Calculated properties

- SrCu4Sn2 (I4/mcm): PBE enthalpy of formation -0.2 eV per atom